{"formula": "diamond cubic Si", "case": "C_i–Al_Si center, net spin 1 μB at charge 0 and 0 μB at charge -1, in a metastable form at charge 0", "xc": "DD-r²SCAN", "remark": "such values missed their lab check", "emission bandwidth at 0 K for electron capture by a center of charge 0 [eV]": 0.13, "emission bandwidth at 0 K for hole capture by a center of charge -1 [eV]": 0.13}
{"formula": "beta-Si3N4", "sg": "P63/m", "case": "O on N's site next to a vacancy of N, on the N site with 3 Si neighbours at a mean 1.73 Å and the N site with 3 Si neighbours at a mean 1.74 Å, net spin 1 μB at charge +1 and 0 μB at charge 0", "xc": "r²SCAN", "remark": "one charge is never the lowest (negative U); such values missed their lab check", "emission bandwidth at 0 K for electron capture by a center of charge +1 [eV]": 0.62}